crystal; space group; case; functional; result
Cu; Fm-3m; Ir-N pair (Ir on Cu's site and interstitial N), separated by 3.16 Å, 3 host atoms adjacent to both, 6 Cu around N, 108-site supercell; r²SCAN; "relaxation volume difference ΔΩ_rel (pair minus sum of isolated defects) -0.5 Å3; maximum displacement d_max of the host atoms 0.14 Å; net Bader charge of iridium -0.67 e; minimum Ir-Cu distance 2.53 Å; off-center displacement of Ir 0.06 Å; net Bader charge of nitrogen -1.18 e"
Ru; P63/mmc; Cu-F pair (Cu on Ru's site and F off-centre on a vacant Ru site), separated by 2.23 Å, their lattice sites by 2.65 Å, 2 host atoms adjacent to both, 2 Ru around F, 96-site supercell; r²SCAN; "relaxation volume difference ΔΩ_rel (pair minus sum of isolated defects) -0.2 Å3; maximum displacement d_max of the host atoms 0.05 Å; net Bader charge of copper 0.16 e; minimum Cu-Ru distance 2.59 Å; off-center displacement of Cu 0.13 Å; net Bader charge of fluorine -0.70 e"
Mo; Im-3m; Ru-Cl pair (Ru on Mo's site and Cl on Mo's site), 108-site supercell, 3.06 Å apart on lattice sites 2.73 Å apart, no shared host neighbours; r²SCAN; "relaxation volume difference ΔΩ_rel (pair minus sum of isolated defects) -0.2 Å3; maximum displacement d_max of the host atoms 0.08 Å; net Bader charge of ruthenium -0.78 e; minimum Ru-Mo distance 2.66 Å; off-center displacement of Ru 0.06 Å; net Bader charge of chlorine -0.78 e"
Rh; Fm-3m; C-O pair (interstitial C and interstitial O), 108-site supercell, 2.24 Å apart, sharing 3 host neighbours, C beside 6 Rh, O beside 4 Rh; r²SCAN; "relaxation volume difference ΔΩ_rel (pair minus sum of isolated defects) 0.6 Å3; maximum displacement d_max of the host atoms 0.44 Å; net Bader charge of carbon -0.51 e; minimum C-Rh distance 1.91 Å; net Bader charge of oxygen -0.83 e; minimum O-Rh distance 1.83 Å"
Ir; Fm-3m; H-N pair (interstitial H and interstitial N), supercell of 108 sites, d(H–N) = 2.20 Å, no host neighbors in common, CN(H–Ir) = 3, CN(N–Ir) = 4; r²SCAN; "relaxation volume difference ΔΩ_rel (pair minus sum of isolated defects) 0.4 Å3; maximum displacement d_max of the host atoms 0.25 Å; net Bader charge of hydrogen -0.05 e; minimum H-Ir distance 1.76 Å; net Bader charge of nitrogen -0.86 e; minimum N-Ir distance 1.91 Å"
NiSi; Pnma; Pt-O pair (Pt on Ni's site and O off-centre on a vacant Ni site), MnP-type lattice, 96-site supercell, 3.42 Å apart on sites 3.34 Å apart, with 1 host neighbour(s) in common, O next to 3 Si; r²SCAN; "relaxation volume difference ΔΩ_rel (pair minus sum of isolated defects) 0.0 Å3; maximum displacement d_max of the host atoms 0.31 Å; net Bader charge of platinum -1.66 e; minimum Pt-Si distance 2.37 Å; off-center displacement of Pt 0.14 Å; net Bader charge of oxygen -1.74 e"
NiAl; Pm-3m; H-O pair (interstitial H and O off-centre on a vacant Ni site), CsCl type structure, 108-site supercell, 2.43 Å apart, sharing no host neighbours, H beside 1 Ni, O beside 4 Al and 1 Ni; r²SCAN; "relaxation volume difference ΔΩ_rel (pair minus sum of isolated defects) -1.4 Å3; maximum displacement d_max of the host atoms 0.28 Å; net Bader charge of hydrogen -0.64 e; minimum H-Ni distance 1.54 Å; net Bader charge of oxygen -1.71 e; minimum O-Al distance 1.98 Å"